First-principles data

| formula | method | result |
|---|---|---|
| oxygen adsorbed on +0.5%-strained Pt(111) with a subsurface Os layer | PET-MAD (a learned potential) | O adsorption energy at 1/4 ML coverage -1.89 eV; adsorption energy of oxygen on increasing the coverage from 1/4 to 1/2 ML -1.12 eV; adsorption energy E$_{ads}$ of the O added between 1/2 and 1 ML -0.307 eV; surface-normal vibrational wavenumber of O at 1/4 ML 419 cm⁻¹ |
| Σ17(223) CSL boundary of Rh | PET-MAD (a learned potential) | grain-boundary energy γ$_{GB}$ 1.00 J/m²; excess volume V$_{ex}$ 0.193 Å |
| oxygen on a monolayer of Pt on Ru(0001), after 1 L of O2 at 350 K | kinetic Monte Carlo on the mean of r²SCAN and BEEF-vdW | O coverage 0.00 ML |
| oxygen on a monolayer of Rh on Ir(111), after 30 L of O2 at 200 K | the mean of r²SCAN and BEEF-vdW | adsorption energy of the last-adsorbed oxygen atoms -1.51 eV; ⟨E$_{ads}$(O)⟩ -1.73 eV |
| elementary P diffusion step along the O–Si⁴⁺–O linkage around site 23 (θ(Si–O–Si) = 140°, 130°) at the model C Si(110)–SiO$_2$ interface | PET-MAD (a learned potential) | E$_{form}$ vs. the atom in crystalline Si 4.30 eV; energy change ΔE of the diffusion jump -0.445 eV |
| oxygen on a monolayer of Pt on Ir(111), after 1000 L of O2 at 400 K | kinetic Monte Carlo on the mean of r²SCAN and BEEF-vdW | O coverage 0.00 ML |
| O-covered Re(0001) | BEEF-vdW (Quantum ESPRESSO, free layers: 2, layers: 4) | O adsorption energy at 1/4 ML coverage -3.52 eV; adsorption energy of oxygen on increasing the coverage from 1/4 to 1/2 ML -3.42 eV; adsorption energy E$_{ads}$ of the O added between 1/2 and 1 ML -3.01 eV; surface-normal vibrational wavenumber of O at 1/4 ML 516 cm⁻¹ |
| Si hopping along Si²⁺-O-C(for Si³⁺) at a Si(110)/SiO2 interface, model D (across 12: Si-O-Si 134°) | HSE | E$_{form}$ vs. the atom in crystalline Si 2.49 eV; energy change ΔE of the diffusion jump -0.930 eV |